First-principles data

r2SCAN+rVV10 predicts that aluminum phosphide (110) with a calcium fluoride (110) overlayer has a W_sep of 1.26 J/m^2, a shortest distance across the interface of 1.82 Å and a potential step due to the interface dipole of -3.14 eV.
r2SCAN+rVV10 predicts that osmium diantimonide (110) with a cubic zinc sulfide (110) overlayer has a W_sep of 0.579 J/m^2, a shortest distance across the interface of 2.62 Å and a potential step due to the interface dipole of 0.439 eV.
r2SCAN+rVV10 gives magnesium telluride (112̄0) with a titanium monosilicide (001) overlayer (remark: this method failed a lab check: work of separation) a W_sep of 0.773 J/m^2.
r2SCAN+rVV10 gives magnesium oxide (100) with a lutetium(0001) overlayer (remark: this method failed a lab check: work of separation) a W_sep of 1.05 J/m^2.
r2SCAN+rVV10 gives silver gallium sulfide (110) with a calcium fluoride (110) overlayer a W_sep of 0.661 J/m^2, a shortest distance across the interface of 1.86 Å and a potential step due to the interface dipole of -2.13 eV.
r2SCAN+rVV10 predicts that cubic copper(I) iodide (110) with a barium stannate (110) overlayer has a W_sep of 0.934 J/m^2, a shortest distance across the interface of 1.93 Å and a potential step due to the interface dipole of -0.167 eV.
r2SCAN+rVV10 gives tetragonal zirconia-type hafnium oxide (001) covered by hafnium(0001) (remark: this method failed a lab check: a work of adhesion's change between two substrates) a W_sep of 2.37 J/m^2, a min(W_sep, 2γ_metal) of 2.37 J/m^2 and an equilibrium contact angle of 84.6 degrees.
r2SCAN+rVV10 predicts that β-gallia-type gallium oxide (010) covered by bismuth(0001) (remark: this method failed a lab check: a work of adhesion's change between two substrates) has a W_sep of 0.560 J/m^2, a min(W_sep, 2γ_metal) of 0.559 J/m^2 and an equilibrium contact angle of 37.2 degrees.
r2SCAN+rVV10 predicts that Pm-3m MgAu(110) on Fm-3m Co2MnSi(110) has a W_sep of 2.61 J/m^2, a shortest distance across the interface of 2.66 Å and an interfacial contact potential of -0.589 eV.
r2SCAN+rVV10 gives Ba₂NF(101̄4) with a sodium chloride (100) overlayer a W_sep of 0.544 J/m^2, a shortest distance across the interface of 2.79 Å and a potential step due to the interface dipole of 0.625 eV.
r2SCAN+rVV10 predicts that osmium diphosphide (101) with a ruthenium diphosphide (101) overlayer has a W_sep of 3.99 J/m^2, a shortest distance across the interface of 2.37 Å and a potential step due to the interface dipole of -0.00516 eV.
r2SCAN+rVV10 predicts that Fm-3m NiO(100) on R-3m CuCrO2(1-102) has a W_sep of 2.17 J/m^2, a shortest distance across the interface of 1.95 Å and a potential step due to the interface dipole of -0.680 eV.
r2SCAN+rVV10 predicts that hexagonal gallium nitride (101̄0) with an indium(001) overlayer (remark: this method failed a lab check: work of separation) has a W_sep of 1.38 J/m^2.
r2SCAN+rVV10 gives lanthanum borate (100) with a potassium fluoride (100) overlayer, coincidence cell 2 a W_sep of 0.610 J/m^2, a shortest distance across the interface of 2.42 Å and a potential step due to the interface dipole of -2.09 eV.
r2SCAN+rVV10 predicts that molybdenum trioxide (100) with a hafnium tritelluride (101̄) overlayer (remark: this method failed a lab check: work of separation) has a W_sep of 0.529 J/m^2.
r2SCAN+rVV10 gives TiGa₃(001) with a bcc tungsten(110) overlayer a W_sep of 4.93 J/m^2, a shortest distance across the interface of 2.59 Å and an interfacial contact potential of 0.679 eV.